DFT results

According to HSE, Sr$_{3}$Pt$_{2}$O$_{6}$(0 0 1) surface in C2/c (outermost layer Sr, subsurface O, from the bulk band edges) has an E$_{vac}$ − E$_{CBM}$ of 0.51 eV.
According to HSE, La$_{3}$SbO$_{7}$(0 0 1) surface in Cmcm (outermost layer 2 O, subsurface LaSb, from the bulk band edges) has an E$_{vac}$ − E$_{CBM}$ of 2.11 eV.
At the r²SCAN level, Cu$_{2}$ZnSiTeS$_{3}$(1 1 0) surface in Cm (outermost layer a half layer of Zn, subsurface S, from the bulk band edges) shows an E$_{vac}$ − E$_{CBM}$ of 4.25 eV.
According to r²SCAN, the (310) surface of Na3SbO3 in I-43m (ending in Na (out of NaO) over Na (out of NaO), O (out of NaO), O (out of NaO), half a plane of Na2O2, Sb (out of NaSb), Na (out of NaO), O (out of NaO) and Sb, from the bulk band edges) has an E$_{vac}$ − E$_{CBM}$ of 0.75 eV.
According to r²SCAN, AlZrSbO$_{6}$(1 1 1) surface in P4$_{2}$nm (outermost layer AlO$_{2}$, subsurface O and Zr, from the bulk band edges) has an E$_{vac}$ − E$_{CBM}$ of 4.26 eV.
At the r2SCAN+U level, the (210) surface of MgNiO2 in P4/mmm (ending in NiO over MgO, from the bulk band edges) shows an E$_{vac}$ − E$_{CBM}$ of 2.07 eV.
At the r²SCAN level, Mg$_{3}$HgS$_{4}$(2 1 0) surface in P$\bar{4}$3m (outermost layer a half layer of Mg, subsurface S, from the bulk band edges) shows an E$_{vac}$ − E$_{CBM}$ of 4.03 eV.
According to r²SCAN, AgBO$_{2}$(0 1 0) surface in Cc (outermost layer Ag, subsurface O, from the bulk band edges) has an E$_{vac}$ − E$_{CBM}$ of 3.30 eV.
At the r2SCAN+U level, BaSr$_{3}$Co$_{4}$O$_{12}$(0 1 $\bar{1}$) surface in P1 (outermost layer 2 Sr, subsurface 2 O, from the bulk band edges) shows an E$_{vac}$ − E$_{CBM}$ of 3.15 eV.
According to r²SCAN, Nd$_{3}$TaO$_{7}$(1 1 0) surface in C222$_{1}$ (outermost layer O, subsurface 2 O, from the bulk band edges) (remark: 4f levels left out) has an E$_{vac}$ − E$_{CBM}$ of 2.05 eV.
At the HSE level, the (100) surface of tetragonal Na3PS4 in P-421c (ending in S over S and Na3P, from the bulk band edges) shows an E$_{vac}$ − E$_{CBM}$ of 3.03 eV.
According to HSE, Hf$_{3}$TiO$_{8}$(1 0 1) surface in I$\bar{4}$2m (outermost layer O, subsurface Hf, from the bulk band edges) has an E$_{vac}$ − E$_{CBM}$ of 1.89 eV.
At the HSE level, the (010) surface of Mg3Nb2O8 in Cmce (ending in O over MgNb, from the bulk band edges) shows an E$_{vac}$ − E$_{CBM}$ of 3.50 eV.
According to HSE, the (010) surface of CaHfS3 in Pnma (ending in S over Hf, from the bulk band edges) has an E$_{vac}$ − E$_{CBM}$ of 4.46 eV.
At the r²SCAN level, the (110) surface of SrCa3IrO6 in C2 (ending in O over 2 Ca, O and Ca, from the bulk band edges) shows an E$_{vac}$ − E$_{CBM}$ of 2.56 eV.
According to HSE, SrMn(SeO$_{4}$)$_{2}$(10$\bar{1}$4) surface in R$\bar{3}$ (outermost layer O, subsurface O and O, from the bulk band edges) has an E$_{vac}$ − E$_{CBM}$ of 3.96 eV.
At the HSE level, the (1 0 $\bar{1}$) facet of larnite (Ca$_{2}$SiO$_{4}$) (outermost layer 2 O, subsurface O, from the bulk band edges) shows an E$_{vac}$ − E$_{CBM}$ of 0.27 eV.
At the HSE level, Sr$_{3}$ZnCoO$_{6}$(1 1 0) surface in C2/c (outermost layer Sr, subsurface O, from the bulk band edges) shows an E$_{vac}$ − E$_{CBM}$ of 2.14 eV.
At the r²SCAN level, Cu$_{2}$InAlS$_{4}$(1 0 0) surface in I$\bar{4}$2m (outermost layer 2 S, subsurface Cu$_{2}$InAl, from the bulk band edges) shows an E$_{vac}$ − E$_{CBM}$ of 3.80 eV.
According to HSE, BaLaAgS$_{3}$(0 0 1) surface in Cmcm (outermost layer a half layer of BaAgS, subsurface S, from the bulk band edges) has an E$_{vac}$ − E$_{CBM}$ of 2.66 eV.
According to r2SCAN+rVV10, C$_{20}$H$_{28}$N$_{4}$NiO$_{14}$(1 $\bar{1}$ 0) surface in P$\bar{1}$ (outermost layer H, subsurface H$_{2}$N (out of CH$_{4}$ON), 2 C (out of C$_{4}$H), C$_{2}$H (out of C$_{4}$H), CH$_{2}$O (out of CH$_{4}$ON), HO and N, from the bulk band edges) has an E$_{vac}$ − E$_{CBM}$ of 2.03 eV.
At the r²SCAN level, Ag$_{2}$InGaS$_{4}$(1 1 0) surface in I$\bar{4}$ (outermost layer AgGaS$_{2}$, subsurface S, from the bulk band edges) shows an E$_{vac}$ − E$_{CBM}$ of 4.88 eV.
At the r²SCAN level, AgMg$_{2}$GaS$_{4}$(1 0 1) surface in I$\bar{4}$2m (outermost layer a half layer of Ag, subsurface S, from the bulk band edges) shows an E$_{vac}$ − E$_{CBM}$ of 3.52 eV.
At the r2SCAN+U level, β-FeSO$_{4}$(1 0 0) surface (outermost layer a half layer of Fe, subsurface 3 O, from the bulk band edges) shows an E$_{vac}$ − E$_{CBM}$ of 2.61 eV.
At the HSE level, NaLiCO$_{3}$(0 1 1) surface in P1 (outermost layer Li, subsurface Li$_{2}$O, from the bulk band edges) shows an E$_{vac}$ − E$_{CBM}$ of 0.11 eV.
According to r2SCAN+rVV10, Ga$_{4}$Sb$_{3}$As(0 0 1) surface in I$\bar{4}$2m (outermost layer a half layer of Sb, subsurface 2 Ga, from the bulk band edges) has an E$_{vac}$ − E$_{CBM}$ of 4.30 eV.
According to r2SCAN+U, ZrVO$_{4}$(0 1 0) surface in C2/m (outermost layer ZrVO$_{4}$, subsurface ZrVO$_{4}$, from the bulk band edges) has an E$_{vac}$ − E$_{CBM}$ of 4.02 eV.
At the HSE level, Y$_{3}$Au$_{3}$Sb$_{4}$(1 0 0) surface in I$\bar{4}$3d (outermost layer YAu, subsurface 2 Sb, from the bulk band edges) shows an E$_{vac}$ − E$_{CBM}$ of 4.10 eV.
According to HSE, the (2 0 $\bar{1}$) facet of yttrium aluminium monoclinic (Y$_{4}$Al$_{2}$O$_{9}$) (outermost layer a half layer of AlO$_{2}$, subsurface a half layer of Y$_{4}$O$_{5}$, a half layer of AlO$_{2}$ and AlO$_{2}$, from the bulk band edges) has an E$_{vac}$ − E$_{CBM}$ of 0.91 eV.
At the r²SCAN level, cubic perovskite SrGeO$_{3}$(1 0 0) surface (outermost layer GeO$_{2}$, subsurface SrO, from the bulk band edges) shows an E$_{vac}$ − E$_{CBM}$ of 5.71 eV.
At the HSE level, Ba$_{2}$InTaO$_{6}$(1 1 1) surface in Fm$\bar{3}$m (outermost layer a half layer of In, subsurface BaO$_{3}$, from the bulk band edges) shows an E$_{vac}$ − E$_{CBM}$ of -0.92 eV.
According to r²SCAN, Nb$_{4}$O$_{5}$(0 0 1) surface in P4$_{2}$/nmc (outermost layer 2 Nb, subsurface 5 O, from the bulk band edges) has an E$_{vac}$ − E$_{CBM}$ of 3.81 eV.